Simulation summary

compound & case & theory & remark & stable defect charge state q from VBM to CBM of Si [e] \\
\hline
vacant O site near the junction of SiO$_2$ with the (001) surface of Si & 5.3 Å into the a-SiO$_2$ from interface 1 & HISS & one site in one model; shallow levels aren't counted & 0.00 \\
H_i in the interfacial region of HfSiO$_4$ on Si(001) & 0.2 Å inside amorphous HfSiO$_4$ from interface 1 between HfSiO$_4$ and the upper (001) surface of Si, coordinated by 1 Si (q = +1) or 1 Si (q = -1) & HSE06 & one site in one model; shallow levels aren't counted & 1 \\